Computed values

formula, space group, case, method, result
ordered Sn0.875Si0.125, P-43m, -, GFN1-xTB (tight binding), polycrystalline shear modulus in the Voigt-Reuss-Hill approximation 20.51 GPa; VRH Young's modulus 55.30 GPa; C11 78.09 GPa; C12 51.95 GPa; C44 27.75 GPa; Poisson's ratio (Voigt–Reuss–Hill average) 0.348
ordered WS1.25Se0.75, P3m1, -1.5% (0001) biaxial strain, PET-MAD-S 1.6+D3(BJ) (machine-learned potential), volume per atom 18.5 Å3/atom